Calculated properties

compound  symmetry  case  measured  method  remark  result
(112) HfMgAc2S6 surface  P2_1/c  -  -  r²SCAN+rVV10  -  surface energy 0.9 J/m²
Sr4(CN2)N2  Pnma  -  -  r²SCAN+rVV10  -  net magnetic moment 0.0 μB per atom
CaK4F6  R-3c  -  -  HSE06  -  calculated least direct gap 8.40 eV
(110) TaCu3Se2S2 surface  Cmm2  -  -  r2SCAN  -  ionization potential 4.7 eV
La4Ni3Ir  P-3m1  -  -  r2SCAN  -  largest atomic moment 0.42 μB; magnetisation 0.00 T; size of the spin polarisation at Fermi level 2 %
MgCaAsI  P3m1  -  -  r²SCAN+rVV10  -  net magnetic moment 0.0 μB per atom
Pt23IrCo8  P4/mmm  -  -  r2SCAN  -  bulk modulus 247 GPa
(010) VRb3Se4 surface  Pnma  -  -  r²SCAN+rVV10  -  ionization potential 3.9 eV
MoW3As8Te8  R3m  -  -  optB86b-vdW  -  density 7.46 g/cm³; energy above competing phases 30 meV/atom
Pr7AuV4O32As4  I-42m  -  -  r2SCAN  4f moments left out  net magnetic moment 0.0 μB per atom
CsAsO3  Pbcm  -  -  r²SCAN+rVV10  -  density 4.62 g/cm³; energy above competing phases 21 meV/atom; cohesive energy 4.17 eV/atom
IrAl2O6  P4_2/mnm  -  -  r2SCAN  -  volume 9 Å³ per atom
(101) Ru2PtPdTe8 surface  P-1  -  -  r²SCAN+rVV10  -  surface energy 0.8 J/m²
VBO4  P3_121  -  -  r²SCAN+U  -  density 2.94 g/cm³; energy above competing phases 7 meV/atom
SnHfCl2F4  Cm  -  -  optB86b-vdW  -  net magnetic moment 0.0 μB per atom
(100) CdHg2TeSe2 surface  Cmc2_1  -  -  r²SCAN+rVV10  -  surface energy 0.3 J/m²
Re2W4SrN9  Amm2  -  -  r2SCAN  -  net magnetic moment 0.0 μB per atom
(10-1) CoFeGe2 surface  P2_1  -  -  r2SCAN  -  work function 4.7 eV
(100) Tc3ReTl2O16 surface  P-1  -  -  HSE06, as a correction to r²SCAN+rVV10  about 1.0 eV less on a face of like energy  ionisation energy by HSE06 8.90 eV; electron affinity by HSE06 6.06 eV
Li7Au2Ta15O44  P1  -  -  r²SCANh  -  net magnetic moment 0.0 μB per atom
Sc4BiSb3  Pm-3m  interstitial H  -  r²SCAN+rVV10  -  binding energy of one added H atom -1.07 eV; volume that one added H atom takes up 0.3 Å³; change of the cell's net moment with one H atom added 0.00 μB
Zr6NaC2  P-3m1  -  -  r2SCAN  -  density 5.35 g/cm³; energy above competing phases 78 meV/atom; cohesive energy 6.02 eV/atom; states at Fermi level 0.51 per eV per atom
La2O3  R-3m  -  La2O3 (C-form, Ia-3): optical gap = 5.6 eV (film, onset of strong absorption, UV absorption edge)  HSE06  -  calculated least direct gap 5.21 eV
Al7Ga2Fe35Si26  R-3  -  -  r2SCAN  -  net magnetic moment 0.0 μB per atom